Computed values

bare Si0.5Ge0.5(100), with buckled dimers (p(2×2)), surface Si atom (bonded to 2 Si and Ge, and to N of the adsorbate; 0.6 Å below the adsorbate-free surface's top heavy atom) beside intact adsorbed HNMe2, coverage 0.82 per nm²; PBEsol ΔSCF on r²SCAN+rVV10 geometries (remark: one random arrangement of the alloy); E_B(Si 2p3/2) (adsorbate-free surface E_vac = 0, calibrated to one experimental line): 104.82 eV; Si 2p3/2 relative binding energy (substrate line set to zero): 0.53 eV
Si(100)-(2×1), with one H on each dimer atom, surface Si atom (bonded to H and 2 Si; level with the adsorbate-free surface's top heavy atom) beside adsorbed atomic Cl, coverage 0.85 per nm²; r²SCAN ΔSCF on r²SCAN+rVV10 geometries (remark: its lab check passed, but had no case like this; a bond of the surface opens); E_B(Si 2p3/2) (adsorbate-free surface E_vac = 0, calibrated to one experimental line): 104.05 eV; Si 2p3/2 relative binding energy (substrate line set to zero): 0.20 eV; Si 2p3/2 initial-state shift vs. the substrate line: 0.00 eV; final-state term of ΔE_B(Si 2p3/2) relative to the substrate peak: 0.20 eV
low quartz SiO2(10-10) with 7.6 vicinal hydroxyls per nm², surface Si atom (bonded to 3 O, and to O of the adsorbate; 1.2 Å below the adsorbate-free surface's top heavy atom) beside adsorbed atomic O, surface coverage 0.76 nm⁻²; HSE06 ΔSCF on r²SCAN+rVV10 geometries (remark: its lab check passed, but had no case like this; at best metastable, as a reacted form is lower; a bond of the surface opens); E_B(Si 2p3/2) (adsorbate-free surface E_vac = 0, calibrated to one experimental line): 108.84 eV; Si 2p3/2 relative binding energy (substrate line set to zero): 0.00 eV
pristine C54 TiSi2(001), surface Si atom (bonded to Si and 4 Ti, and to Ga of the adsorbate; level with the adsorbate-free surface's top heavy atom) beside reacted GaCl3 (split into Ga (on Si) and 3 × Cl (on Ti)), surface coverage 0.64 nm⁻²; PBEsol ΔSCF on r²SCAN+rVV10 geometries (remark: its lab check passed, but had no case like this; the thin slab distorts; the surface is metastable, as it has a lower form; other products may be lower); binding energy of the Si 2p3/2 photoemission line (zero at the Fermi level, calibrated using one measured line): 99.31 eV; Si 2p3/2 relative binding energy (substrate line set to zero): 0.15 eV